Calculated properties

At the harmonic transition-state theory on optB88-vdW//rev-vdW-DF2 level, the reaction SiH3N(CH3)2* → SiH2N(CH3)2* + H* on Si-terminated IrSi(011) (axes b < a < c) precovered with 2.5 CH2CHCH2 per nm² (1.57 nm² cell) (remark: the same calculation in rev-vdW-DF2 missed its lab check on clean surfaces' barriers; the layer rearranges into a higher form than its reference, and a lower one may exist; it may split as it lands; may be too fast, as any rise to the separated fragments isn't counted) shows a log10 of the forward rate constant in s⁻¹ at 200 °C of 10.9, a log10 of the forward rate constant in s⁻¹ at 300 °C of 11.1 and a log10 of the forward rate constant in s⁻¹ at 400 °C of 11.3.

At the r2SCAN level, an O atom (bonded to 3 Ga; 2.84 Å from the defect) at interstitial H (charge -1; as H on metal; nearest metals Ga at 1.7 Å, In at 2.2 Å, Ga at 2.8 Å, Zn at 2.9 Å and In at 3.0 Å) in amorphous multicomponent oxide with In, Ga and Zn cations in a mole ratio of 2:3:1 (remark: such values missed their lab check; a learned potential made the glass; usually not the lowest form at this charge; includes a lasting rearrangement of the glass) shows a C_Q(¹⁷O) of 5.10 MHz and a quadrupolar asymmetry parameter η$_Q$ of 0.19.